First-principles data

crystal & system & theory & remark & initial-state O 1s binding energy relative to the average for oxygen in the defect-free film [eV] & O 1s binding energy shift without final-state effects, relative to the same atom in the absence of the defect [eV] \\
\hline
amorphous In-Ga-Zn oxide (In:Ga:Zn = 1:3:6) & O atom (bonded to 1 Ga and 3 Zn; 3.28 Å from the defect) at an O vacancy holding two H (charge +2; as one H on metal and a hydroxyl; the missing O was bonded to 1 In, 1 Ga and 2 Zn; nearest metals Ga at 1.9 Å, Zn at 2.0 Å, Zn at 2.2 Å, In at 3.1 Å and Ga at 3.5 Å) & DFT-r2SCAN & not checked against measurements; a learned potential made the glass; without the cell's charged background, about 0.2 eV higher per unit of positive charge; with the core hole its sign may differ & -0.45 & -0.02 \\
amorphous mixed oxide of indium, gallium and zinc in the atomic proportions 5:1:3 & O atom (bonded to 3 In and 1 Zn; 2.58 Å from the defect) at interstitial H (charge -1; as a hydroxyl; nearest metals Zn at 2.4 Å, Zn at 2.5 Å, In at 2.5 Å, In at 2.9 Å and In at 3.3 Å) & DFT-r2SCAN & not checked against measurements; a learned potential made the glass; it may ionize in a larger cell; metals trap two of the electrons, and in HSE06 such forms are almost never as stable as charge +1; includes a lasting rearrangement of the glass; without the cell's charged background, about 0.2 eV higher per unit of positive charge; with the core hole its sign may differ & -0.10 & 0.11 \\
amorphous In-Ga-Zn oxide (In:Ga:Zn = 3:1:2) & O atom (bonded to 3 In and 1 Ga; 2.95 Å from the defect) at an O vacancy holding one H (charge +1; as H on metal; the missing O was bonded to 3 In; nearest metals In at 2.0 Å, In at 2.0 Å, In at 2.2 Å, Ga at 3.5 Å and Zn at 3.7 Å) & DFT-r2SCAN & not checked against measurements; a learned potential made the glass; without the cell's charged background, about 0.2 eV higher per unit of positive charge; with the core hole its sign may differ & 0.81 & 0.24 \\
amorphous InGaZnO4 & O atom (bonded to 1 In, 1 Ga and 2 Zn; 3.28 Å from the defect) at interstitial H (charge -1; as H on metal; nearest metals Zn at 1.7 Å, Zn at 1.8 Å, Ga at 3.0 Å, Ga at 3.0 Å and Zn at 3.2 Å) & DFT-r2SCAN & not checked against measurements; a learned potential made the glass; usually not the lowest form at this charge; without the cell's charged background, about 0.2 eV higher per unit of positive charge; with the core hole its sign may differ & 1.01 & -0.12 \\